First-principles data

| Crystal | Symmetry | Case | Theory | Remark | Result |
|---|---|---|---|---|---|
| rutile SnO<sub>2</sub> | - | complex of substitutional In on the Sn site and substitutional Sb on the Sn site, charge +1, spin 1/2, about Cs symmetry | r2SCAN on HSE06 geometries | - | net spin on all the In atoms -0.01 electrons; net spin on all the O atoms 1.03 electrons; net spin on all the Sb atoms 0.00 electrons; net spin on all the Sn atoms -0.03 electrons |
| cubic InP | F-43m | In-on-P antisite, charge +3, spin 1/2, about Cs symmetry | DD-PBE0 on HSE06 geometries | this charge is never the stable one | net spin on all the In atoms 0.62 electrons; net spin on all the P atoms 0.38 electrons |
| bixbyite In2O3 | Ia-3 | Mg on In's site next to Mg on In's site, charge -1, spin 1/2, on the In site with 6 O at a mean 2.18 Å and the In site with 6 O at a mean 2.19 Å, about C1 symmetry | r2SCAN on HSE06 geometries | this charge is never the stable one | net spin on all the In atoms -0.01 electrons; net spin on all the Mg atoms -0.01 electrons; net spin on all the O atoms 1.03 electrons |